Computed values

## MnCoPt₃Ni₃ in P4̄m2, #115
PW91 results
calculated band gap: 0.00 eV